Computed values

gas-phase dissociation TiMe4⁺ (rearranged) → TiMe3 + CH3⁺ by ωB97M-V//ωB97X-D3(BJ) (remark: not checked against measurements) -> dissociation energy at 0 K 5.30 eV
the gas-phase dissociation AlF2I⁺ → AlFI⁺ + F by ωB97M-V//ωB97X-D3(BJ) (remark: not checked against measurements) -> dissociation energy at 0 K 4.13 eV